| formula | symmetry | case | method | result | measured |
|---|---|---|---|---|---|
| HfAl2O4Cl2 | I4/mmm | - | r2SCAN | density 4.36 g/cm³; energy above competing phases 158 meV/atom; cohesive energy 5.96 eV/atom | - |
| NiSrF6 | R-3m | - | r2SCAN+U | density 4.48 g/cm³; energy above competing phases -94 meV/atom | - |
| Zr3CuS6 | R-3 | - | r2SCAN | density 4.33 g/cm³; energy above competing phases 50 meV/atom; cohesive energy 5.44 eV/atom; states at Fermi level 0.31 per eV per atom | - |
| InLi3P2 | I-42d | - | r2SCAN | density 3.03 g/cm³; energy above competing phases -54 meV/atom; cohesive energy 3.03 eV/atom | - |
| MnW2O6 | P42/mnm | - | r2SCAN+U | density 8.49 g/cm³; energy above competing phases 95 meV/atom | - |
| Li2AgAuO4 | P42/mnm | - | r2SCAN | density 6.85 g/cm³; energy above competing phases -2 meV/atom; cohesive energy 3.56 eV/atom | - |
| MgCs2Cl4 | Pnma | - | r2SCAN+rVV10 | density 3.08 g/cm³; energy above competing phases 30 meV/atom; cohesive energy 3.55 eV/atom | - |
| SrPtSb-type PtBaAs | - | non-spin-polarized | r2SCAN+rVV10 | density 8.79 g/cm³; cohesive energy 4.93 eV/atom; states at Fermi level 0.552 per eV per atom | - |
| CoLaBa8 | P-3m1 | - | r2SCAN | density 3.81 g/cm³; cohesive energy 2.47 eV/atom; states at Fermi level 0.81 per eV per atom | - |
| Na2CoO3 | C2/m | - | r2SCAN | density 4.24 g/cm³; energy above competing phases 7 meV/atom; cohesive energy 4.03 eV/atom | - |
| Ni2K3O4 | Cmcm | - | PBE | density 3.31 g/cm³; energy above competing phases -10 meV/atom; cohesive energy 3.96 eV/atom; states at Fermi level 0.51 per eV per atom | - |
| Al2Ag6Ge2O9 | P1 | - | r2SCAN | density 5.90 g/cm³; energy above competing phases 69 meV/atom; cohesive energy 4.49 eV/atom | - |
| ReHgCl6 | R3 | - | r2SCAN+rVV10 | density 4.84 g/cm³; energy above competing phases -18 meV/atom; cohesive energy 2.97 eV/atom | - |
| MnSr3BaO5 | Pmmn | - | r2SCAN+U | density 5.23 g/cm³ | - |
| TaGaBa2O6 | Fm-3m | - | PBE | density 7.67 g/cm³; energy above competing phases 16 meV/atom; cohesive energy 6.04 eV/atom | - |
| Sn4In | P6/mmm | - | r2SCAN | density 7.16 g/cm³; cohesive energy 2.98 eV/atom; states at Fermi level 0.486 per eV per atom | - |
| NbRbO3 | Imma | - | r2SCAN+rVV10 | density 3.61 g/cm³; energy above competing phases 85 meV/atom; cohesive energy 5.91 eV/atom | - |
| HgCdP4N8 | C2 | - | r2SCAN | density 5.74 g/cm³; energy above competing phases 29 meV/atom; cohesive energy 4.13 eV/atom | - |
| Ag2Sr4C6Se5 | R32 | - | r2SCAN+rVV10 | density 4.88 g/cm³; energy above competing phases 51 meV/atom; cohesive energy 5.44 eV/atom; states at Fermi level 0.00 per eV per atom | - |
| PtBiBr | F-43m | - | r2SCAN+rVV10 | density 9.23 g/cm³; cohesive energy 3.73 eV/atom | - |
| CaSr2Br6 | P321 | - | r2SCAN+rVV10 | density 3.61 g/cm³; cohesive energy 4.00 eV/atom | - |
| tetragonal SnPbF4 | - | - | PBE | density 6.16 g/cm³; energy above competing phases 32 meV/atom; cohesive energy 4.08 eV/atom | density = 6.57 g/cm³ (tetragonal, X-ray density) |
| InZn2AgS4 | I-4 | - | r2SCAN+rVV10 | density 4.63 g/cm³; energy above competing phases 11 meV/atom; cohesive energy 3.44 eV/atom | - |
| VU2N3 | Immm | - | r2SCAN | density 12.12 g/cm³; energy above competing phases 19 meV/atom; cohesive energy 6.47 eV/atom; states at Fermi level 0.61 per eV per atom | - |
| Ag5InSe4 | P21 | - | r2SCAN+rVV10 | density 7.11 g/cm³; cohesive energy 3.16 eV/atom | - |
| K2PdICl4 | P21/c | - | r2SCAN | density 3.13 g/cm³; energy above competing phases 36 meV/atom; cohesive energy 2.91 eV/atom | - |
| RhPt2RbS6 | P-31m | - | r2SCAN+rVV10 | density 5.08 g/cm³; energy above competing phases -14 meV/atom; cohesive energy 4.42 eV/atom | - |
| Bi2Y2Te3 | R-3m | - | r2SCAN+rVV10 | density 6.64 g/cm³; energy above competing phases 71 meV/atom; cohesive energy 4.17 eV/atom; states at Fermi level 0.26 per eV per atom | - |
| γ-LiBO2 | - | - | r2SCAN+rVV10 | density 2.92 g/cm³; energy above competing phases -42 meV/atom; cohesive energy 6.01 eV/atom | LiBO2 (P21/c): density = 2.223 g/cm³ (298 K) |
| Ni5SrP3 | Cmcm | - | r2SCAN | density 6.52 g/cm³; energy above competing phases -20 meV/atom; cohesive energy 4.68 eV/atom; states at Fermi level 0.49 per eV per atom | - |
| ScNaK2Cl6 | Fm-3m | - | r2SCAN+rVV10 | density 2.24 g/cm³; energy above competing phases 31 meV/atom; cohesive energy 3.88 eV/atom | - |
| CeCoP | P63/mmc | - | r2SCAN | density 7.30 g/cm³; energy above competing phases 102 meV/atom; cohesive energy 5.10 eV/atom; states at Fermi level 0.75 per eV per atom | - |